## Sr5MgS6 (C2/m, monoclinic)
HSE results
minimum first-shell coordination distance d_min of Mg: 2.783 angstrom
longest center-to-vertex distance in the Mg coordination polyhedron: 2.817 angstrom

## MgY4Se7 (Cm, monoclinic)
GGA-PBEsol results
minimum first-shell coordination distance d_min of Mg: 2.661 angstrom
longest center-to-vertex distance in the Mg coordination polyhedron: 2.754 angstrom